| formula | symmetry | system | method | remark | result |
|---|---|---|---|---|---|
| GaN | - | (Zn_Ga–Zn_Ga) defect complex, charge 0, spin 1, about Cs symmetry, nucleus: Ga with 4 N at 1.93 to 1.95 Å, 1.93 Å from the atom with the most spin | hybrid DFT (HSE06) | probably depends on the cell's size; the sign means little, as η is near 1 | ⁶⁹Ga quadrupole coupling constant 3.21 MHz; nuclear quadrupole coupling asymmetry η 0.90 |
| β-Ga2O3 | #12 | (S_O–S_O) defect complex, charge +1, spin 1/2, on the O site with 3 Ga at a mean 1.91 Å and the O site with 3 Ga at a mean 1.91 Å, about Ci symmetry, nucleus: Ga with 5 O at 1.93 to 2.09 Å and 1 S at 2.36 Å, 2.36 Å from the atom with the most spin, mean of 2 alike | r²SCAN on HSE06 geometries | this charge is never the stable one | ⁶⁹Ga quadrupole coupling constant 6.93 MHz; site spin magnetisation (Voronoi-cell integration) 0.050 electrons |